Calculated properties

formula  space group  theory  mean plasma frequency [eV]
CrRu3  P63/mmc  r²SCAN, from the Fermi surface  5.02